Simulation summary

| crystal | symmetry | functional | result |
|---|---|---|---|
| trigonal Zn3SSeTe | P3m1 | Stillinger-Weber (force field) | shear modulus (Hill average) 36.53 GPa; Young's modulus (Hill average) 96.70 GPa; elastic constant C11 163.0 GPa; elastic constant C12 77.35 GPa; elastic constant C13 56.78 GPa; elastic constant C33 126.4 GPa |
| Cu3In2AlO6 | C2/m | MACE-MPA-0 (machine-learned potential) | shear modulus (Hill average) 47.89 GPa; Young's modulus (Hill average) 128.1 GPa |
| cubic ordered Cd0.75Hg0.25Te | P-43m | PBEsol | shear modulus (Hill average) 13.86 GPa; Young's modulus (Hill average) 37.42 GPa; energy of mixing from HgTe and CdTe in the F-43m structure 3.371 meV/atom; Poisson's ratio (Hill average) 0.350; longitudinal speed of sound in a polycrystal 3.076 km/s; transverse speed of sound in a polycrystal 1.478 km/s |
| cubic ordered AlSb0.25As0.75 | P-43m | PET-MAD-S 1.6 (machine-learned potential) | shear modulus (Hill average) 36.49 GPa; Young's modulus (Hill average) 91.40 GPa; highest zone-centre vibration of the computed cell 379.4 cm⁻¹; energy of mixing from AlAs and AlSb in the F-43m structure 31.59 meV/atom |
| CuAu-ordered GaP0.5As0.5 | - | PBE | shear modulus (Hill average) 45.74 GPa; Young's modulus (Hill average) 112.2 GPa; elastic constant C11 137.3 GPa; elastic constant C12 21.61 GPa; elastic constant C13 46.73 GPa; elastic constant C33 112.1 GPa |
| trigonal Mg2CdZn3O6 | P31m | SevenNet-0 (machine-learned potential) | shear modulus (Hill average) 37.96 GPa; Young's modulus (Hill average) 102.9 GPa; highest zone-centre vibration of the computed cell 561.3 cm⁻¹; energy of mixing from CdZnO2 and MgZnO2 in the P3m1 structure -8.532 meV/atom; Poisson's ratio (Hill average) 0.356; longitudinal speed of sound in a polycrystal 5.936 km/s |
| Zn3CdS3Se | Amm2 | MACE-MPA-0 (machine-learned potential) | shear modulus (Hill average) 24.89 GPa; Young's modulus (Hill average) 65.40 GPa; highest zone-centre vibration of the computed cell 292.1 cm⁻¹; energy of mixing from Zn4S3Se and Cd4S3Se in the Amm2 structure 34.04 meV/atom; Poisson's ratio (Hill average) 0.314; longitudinal speed of sound in a polycrystal 4.534 km/s |
| tetragonal Fe3Co2Ni | P4/mmm | EAM (force field) | shear modulus (Hill average) 59.00 GPa; Young's modulus (Hill average) 158.3 GPa; elastic constant C11 191.4 GPa; elastic constant C12 153.6 GPa; elastic constant C13 153.7 GPa; elastic constant C33 191.7 GPa |